crystal	space group	system	method	electron work function [eV]
ordered CoGe0.5Si0.5	P2_1, #4	(001) slab, 9.0 Å thick film	PBE	4.50